Q: What does LDA give for neutral H at an interstitial site in trigonal TaMoSe₂Te₂ (P3m1) (24-atom supercell, referenced to the pure elements) (remark: doubtful: it includes the strain energy of another functional's geometry)?
A: The formation enthalpy is -1.15 eV.

Task: estimate the PET-OMat-S (machine-learned potential) result for a neutral Ga vacancy defect (site 4 of 4) in trigonal Ga₄Te₂SeS (P3m1) (32-atom supercell, referenced to the pure elements) (remark: doubtful: it includes the strain energy of another functional's geometry).
Answer: formation enthalpy 1.56 eV

Q: What does LDA give for a neutral Ag vacancy in CsAgF3 (I4/mcm) (30-atom cell, from the pure elements) (remark: doubtful: it includes the strain energy of another functional's geometry)?
A: The formation enthalpy is 1.77 eV.

Q: What does r2SCAN give for a neutral Al vacancy defect (next to 1 As and 3 Sb) in rhombohedral ordered AlAs₀.₅Sb₀.₅ (R3m) (28-atom supercell, referenced to the pure elements) (remark: doubtful)?
A: The formation enthalpy is 2.76 eV.

Task: estimate the PBE result for a neutral Ta vacancy defect in hexagonal TaTiB₄ (P6/mmm) (24-atom supercell, referenced to the pure elements) (remark: doubtful: it includes the strain energy of another functional's geometry).
Answer: formation enthalpy 2.50 eV

Task: estimate the PBE result for a neutral Ge-on-Zr antisite (8-fold site) in tetragonal Zr₃GeO₈ (I-42m) (24-atom supercell, referenced to the pure elements) (remark: doubtful: it includes the strain energy of another functional's geometry).
Answer: formation enthalpy 8.22 eV

Q: What does PBE give for a neutral Sn vacancy defect in zeta′-Au₅Sn (supercell of 24 atoms, under tin-rich conditions) (remark: doubtful)?
A: The formation enthalpy is 1.00 eV.

Task: estimate the MACE-MPA-0 (machine-learned potential) result for a neutral K vacancy defect in orthorhombic perovskite potassium metaniobate (30-atom supercell, referenced to the pure elements).
Answer: formation enthalpy 3.67 eV

Q: What does PBEsol give for neutral Cu at an interstitial site in rhombohedral ZnSiN₂ (zinc silicon nitride) (R3m) (28-atom supercell, referenced to the pure elements) (remark: doubtful: it includes the strain energy of another functional's geometry)?
A: The formation enthalpy is 4.41 eV.

Task: estimate the r2SCAN result for a neutral Ga vacancy (next to 9 Al and 3 Ga) in GaAl (Pm) (32-atom cell, Ga-rich).
Answer: formation enthalpy 0.26 eV

Task: estimate the PBEsol result for a neutral Ta vacancy defect (site 1 of 3) in hexagonal TaC (tantalum(IV) carbide) (P6₃mc) (supercell of 36 atoms, under tantalum-rich conditions).
Answer: formation enthalpy 4.48 eV

Task: estimate the LDA result for a neutral Sc interstitial in half-Heusler ScNiSb (F-43m) (24-atom cell, from the pure elements) (remark: doubtful: it includes the strain energy of another functional's geometry).
Answer: formation enthalpy 1.68 eV

Q: What does r2SCAN give for a neutral O vacancy defect in rhombohedral Sc₂CO (R-3m) (28-atom supercell, referenced to the pure elements)?
A: The formation enthalpy is 6.92 eV.

Task: estimate the MACE-MPA-0 (machine-learned potential) result for a neutral Mo-on-Ta antisite in monoclinic TaW₆Mo (P2/m) (32-atom supercell, referenced to the pure elements).
Answer: formation enthalpy 0.26 eV

Q: What does PBEsol+D3 give for a neutral N vacancy defect (site 1 of 8) in monoclinic GeSi₂N₄ (Pm) (28-atom supercell, referenced to the pure elements) (remark: doubtful: it includes the strain energy of another functional's geometry)?
A: The formation enthalpy is 5.49 eV.

Q: What does PET-MAD-S 1.6 (machine-learned potential) give for a neutral Zr vacancy defect in tetragonal Zr₂Ir (I4/mcm) (supercell of 24 atoms, under zirconium-rich conditions)?
A: The formation enthalpy is 2.48 eV.

Q: What does r2SCAN give for a neutral In-on-Sc antisite (site 2 of 3) in orthorhombic YSc₆InN₈ (Cmmm) (32-atom supercell, referenced to the pure elements) (remark: doubtful: it includes the strain energy of another functional's geometry)?
A: The formation enthalpy is 4.65 eV.

Task: estimate the PET-OMat-S (machine-learned potential) result for neutral C at an interstitial site in bcc elemental iron (Im-3m) (32-atom supercell, referenced to the pure elements).
Answer: formation enthalpy 0.83 eV

Q: What does r2SCAN give for a neutral S vacancy defect (site 2 of 4) in orthorhombic TaMo₂ReS₈ (Pmm2) (24-atom supercell, referenced to the pure elements) (remark: doubtful: it includes the strain energy of another functional's geometry)?
A: The formation enthalpy is 3.10 eV.

Task: estimate the SevenNet-l3i5 (machine-learned potential) result for a neutral N vacancy defect (next to 6 Nb) in hexagonal TaNb₂N₃ (P-6m2) (24-atom supercell at +1.5% equibiaxial strain parallel to (0001), pure elements as reservoirs).
Answer: formation enthalpy 3.62 eV

Q: What does PBE give for a neutral Ge vacancy defect (site 1 of 3) in tetragonal ordered Si₀.₁₂₅Ge₀.₈₇₅ (P-42m) (32-atom supercell at -1.5% equibiaxial strain parallel to (001), Ge-rich growth conditions)?
A: The formation enthalpy is 2.41 eV.

Task: estimate the SevenNet-l3i5 (machine-learned potential) result for neutral Cu at an interstitial site in galena (lead monosulfide) (supercell of 32 atoms, under lead-rich conditions).
Answer: formation enthalpy 0.82 eV

Q: What does PET-OMat-S (machine-learned potential) give for a neutral Si vacancy defect (next to 2 Ge and 2 Si) in monoclinic ordered Ge₀.₂₅Si₀.₇₅ (P2/m) (supercell of 32 atoms, under silicon-rich conditions)?
A: The formation enthalpy is 2.89 eV.

Task: estimate the SCC-DFTB (tight binding) result for a neutral Ag self-interstitial in face-centered cubic metallic silver (27-atom supercell, referenced to the pure elements).
Answer: formation enthalpy 2.10 eV

Q: What does PET-OMat-S (machine-learned potential) give for a neutral Mn vacancy defect in hexagonal MnB₂ (manganese diboride) (P6/mmm) (supercell of 24 atoms, under boron-rich conditions) (remark: not the ground state)?
A: The formation enthalpy is 0.33 eV.

Q: What does PBE+D4 give for a neutral Te vacancy defect in a sheet of GaTe (gallium monotelluride) (supercell of 36 atoms, under tellurium-rich conditions) (remark: doubtful: it includes the strain energy of another functional's geometry)?
A: The formation enthalpy is 2.68 eV.

Task: estimate the PET-MAD-S 1.6 (machine-learned potential) result for a neutral Si vacancy in β-MoSi2 (P6222) (27-atom cell, Si-rich).
Answer: formation enthalpy 0.97 eV

Q: What does r2SCAN+D3(BJ) give for a neutral Ti vacancy (next to 6 N) in Ti3CN2 (P-3m1) (24-atom cell, from the pure elements)?
A: The formation enthalpy is 4.39 eV.

Q: What does PBE give for a neutral H self-interstitial in monoclinic MgC₄H₄O₄ (C2) (26-atom supercell, referenced to the pure elements) (remark: doubtful: it includes the strain energy of another functional's geometry)?
A: The formation enthalpy is 2.33 eV.

Task: estimate the PET-OMat-S+D3(BJ) (machine-learned potential) result for neutral H at an interstitial site in hexagonal ordered GaTe₀.₅Se₀.₅ (P-6m2) (32-atom supercell, referenced to the pure elements).
Answer: formation enthalpy 1.13 eV

Task: estimate the r2SCAN result for neutral O at an interstitial site in tetragonal ordered Sc₀.₇₅Al₀.₂₅N (P4/mmm) (32-atom supercell, referenced to the pure elements) (remark: doubtful: it includes the strain energy of another functional's geometry).
Answer: formation enthalpy -0.86 eV

Task: estimate the MACE-MPA-0+D3(BJ) (machine-learned potential) result for a neutral O vacancy (site 2 of 2) in HfZrSi2O8 (I-4m2) (36-atom cell, from the pure elements).
Answer: formation enthalpy 5.84 eV